Computed values

| compound | space group | functional | result |
|---|---|---|---|
| LiSc2Si2 | P4/mbm | DFT-PBE | mass density 2.81 g/cm^3; energy relative to the most stable decomposition products 54 meV per atom; E_coh per atom 4.42 eV per atom; total DOS at the Fermi energy 0.70 per eV per atom |
| Rb₃Mn₂As₂F₁₃ | #12 | r2SCAN+U | magnetic moment 0.00 Bohr magnetons per atom |